DFT results

Calculations on La on Si's site in IrSi (Pnma) with RPBE on r2SCAN geometries (remark: not checked against measurements; may not be converged with the cell's size) yield a dissolution energy of La with elemental bulk La and Si as reference states of 2.86 eV.
Calculations on lanthanum interstitial in amorphous Ta50Si20N30 (relaxed from the largest voids, mean over sites) with PBEsol on r2SCAN geometries (remark: not checked against measurements; a learned potential made the glass; an estimate, as the glass settled further at some sites) yield an E_sol (ref. bulk La) of 0.60 eV.
With r2SCAN meta-GGA, we obtain for amorphous SiOCN with 11% H and one added Ni atom (charge +1, Fermi level at mid-gap, mean over cells' lowest sites) (remark: not checked against measurements; the glass is a bond-switching model) an E_sol (ref. bulk Ni) of 2.45 eV and an incorporation energy relative to an isolated Ni atom of -2.14 eV.
Calculations on a Cr_Ni center in nickel disilicide (NiSi2) (Fm-3m, No. 225) (rich limits set by the pure elements or spontaneous vacancies, ignoring other compounds) with r2SCAN meta-GGA (remark: not checked against measurements) yield a dissolution energy of Cr from bulk Cr (Ni-rich) of -0.02 eV and a dissolution energy of Cr from bulk Cr (Si-rich) of -0.36 eV.
With optB86b-vdW on r2SCAN geometries, we obtain for K on Mo's site in MoC (P-6m2) (rich limits set by the pure elements or spontaneous vacancies, ignoring other compounds) (remark: not checked against measurements) a dissolution energy of K from bulk K (Mo-rich) of 9.79 eV and a dissolution energy of K from bulk K (C-rich) of 9.34 eV.
Calculations on a Pd_Si center in niobium disilicide (NbSi2) (P6_222, No. 180) (rich limits set by the pure elements or spontaneous vacancies, ignoring other compounds) with r2SCAN meta-GGA (remark: not checked against measurements) yield a dissolution energy of Pd from bulk Pd (Nb-rich) of 0.33 eV and a dissolution energy of Pd from bulk Pd (Si-rich) of 1.13 eV.
Calculations on sulfur trapped by the iridium vacancy in iridium(IV) oxide (IrO2) (P4_2/mnm, No. 136) (S next to 3 O, including the vacancy's formation, S taken from H2S with release of H2, removed Ir referred to the pure element) with PBEsol on rescaled r2SCAN geometries (remark: not checked against measurements) yield an energy of solution ΔE_sol (ZPE not included) of 2.62 eV and an energy of solution corrected for zero-point vibrations using r2SCAN frequencies of 2.56 eV.
Calculations on Ag on Ru's site in RuTi (Pm-3m) with RPBE on r2SCAN geometries (remark: not checked against measurements) yield a dissolution energy of Ag with elemental bulk Ag and Ru as reference states of 2.43 eV.
With optB86b-vdW on r2SCAN geometries, we obtain for a Zn_Zr center in zirconium boride (ZrB2) (P6/mmm, No. 191) (rich limits set by the pure elements or spontaneous vacancies, ignoring other compounds) (remark: not checked against measurements; may not be converged with the cell's size) a dissolution energy of Zn from bulk Zn (Zr-rich) of 4.64 eV and a dissolution energy of Zn from bulk Zn (B-rich) of 1.48 eV.
Calculations on fluorine trapped by the molybdenum vacancy in molybdenum hemicarbide (Mo2C) (Pbcn, No. 60) (F next to 3 Mo and 1 C, including the vacancy's formation, F taken from HF with release of H2, removed Mo referred to the pure element) with r2SCAN meta-GGA (remark: not checked against measurements) yield an energy of solution ΔE_sol (ZPE not included) of 3.32 eV and a solution energy E_sol including zero-point energy of 3.26 eV.
With RPBE on r2SCAN geometries, we obtain for a Sb_Al center in gold dialuminide (AuAl2) (Fm-3m, No. 225) (remark: not checked against measurements) a dissolution energy of Sb with elemental bulk Sb and Al as reference states of 1.36 eV.
Calculations on a Co_Si center in titanium disilicide (TiSi2) (Cmcm, No. 63) (the lowest of the inequivalent sites, rich limits set by the pure elements or spontaneous vacancies, ignoring other compounds) with r2SCAN meta-GGA (remark: not checked against measurements) yield a dissolution energy of Co from bulk Co (Ti-rich) of -0.67 eV and a dissolution energy of Co from bulk Co (Si-rich) of 0.03 eV.
With optB86b-vdW on r2SCAN geometries, we obtain for a Ni_Si center in ruthenium monosilicide (RuSi) (Pm-3m, No. 221) (remark: not checked against measurements; may not be converged with the cell's size) a dissolution energy of Ni with elemental bulk Ni and Si as reference states of 0.85 eV.
With PBEsol on r2SCAN geometries, we obtain for a Cr_Si center in titanium carbosilicide (Ti3SiC2) (P6_3/mmc, No. 194) (remark: not checked against measurements) a dissolution energy of Cr with elemental bulk Cr and Si as reference states of 2.47 eV.
Calculations on an extra Fe atom in fluorosilicate glass (SiOF) with 7% F (charge 0, mean over cells' lowest sites) with DD-PBE0 on r2SCAN geometries (remark: not checked against measurements; the glass is a bond-switching model) yield an incorporation energy relative to an isolated Fe atom of -0.36 eV.
With PBEsol on r2SCAN geometries, we obtain for a Rh_B center in niobium diboride (NbB2) (P6/mmm, No. 191) (remark: not checked against measurements) a dissolution energy of Rh with elemental bulk Rh and B as reference states of 1.88 eV.